NiAl (Pm-3m), free-standing 0.79 nm diameter [100] nanowire, 12 atoms per repeat, as Al6Ni6 by r²SCAN (remark: magnetic here, unlike the bulk, perhaps spuriously; functionals differ widely on its moments; its moments gain little, and may vanish with more k-points) → highest atom-resolved magnetic moment 0.33 μB, lowest site magnetic moment (largest moment taken as positive) -0.02 μB, net magnetic moment per 12-atom cell (sum of atomic moments) 0.79 μB
cubic Ta (Im$\bar{3}$m, No. 229), suspended 0.44 nm diameter [110]-oriented nanowire, 4 atoms in one repeat length by r²SCAN (remark: its spin cancels within each atom; magnetic here, unlike the bulk, perhaps spuriously; another spin state competes) → highest atom-resolved magnetic moment 0.00 μB
cubic RuAl (Pm$\bar{3}$m, No. 221), unsupported (110) film with a thickness of 1.05 nm, made, 5 atomic layers thick, top surface covered by an ordered fluorine overlayer at 7.9 atoms nm⁻² by PBEsol on rescaled r2SCAN geometries (remark: functionals differ widely on its moments) → highest atom-resolved magnetic moment 0.00 μB
orthorhombic TiSi$_{2}$ (Fddd, No. 70), unsupported (001) film with a thickness of 1.7 nm, made, 8-atomic-layer slab with an ordered overlayer of 5.1 N atoms per nm² adsorbed on its upper surface, axes chosen so that a < b < c by r²SCAN (remark: magnetic here, unlike the bulk, perhaps spuriously; functionals differ widely on its moments) → highest atom-resolved magnetic moment 0.45 μB, lowest site magnetic moment (largest moment taken as positive) 0.00 μB, net magnetic moment per 25-atom cell (sum of atomic moments) 0.60 μB
Mo (Im-3m), free-standing 0.18 nm thick (111) film, 2 atomic layers by r²SCAN (remark: magnetic here, unlike the bulk, perhaps spuriously) → highest atom-resolved magnetic moment 2.80 μB, lowest site magnetic moment (largest moment taken as positive) -2.80 μB, net magnetic moment per 2-atom cell (sum of atomic moments) 0.00 μB
cubic Rh (Fm$\bar{3}$m, No. 225), unsupported (111) film with a thickness of 1.32 nm, made, number of atomic layers N = 6 by PBEsol on rescaled r2SCAN geometries (remark: functionals differ widely on its moments) → highest atom-resolved magnetic moment 0.00 μB
Co (P63/mmc), cleavage through a sheet of Mg on Co sites in the (0001) plane, 4.78 Mg per nm² or 1 per 4 primitive cells of the plane, neutral cell, cut between atomic planes 1.98 Å apart by GGA-PBEsol → maximum local magnetic moment at a rigid opening of 2.2 Å 1.78 μB, maximum atomic moment m$_{max}$ in the large-separation limit of rigid cleavage 1.78 μB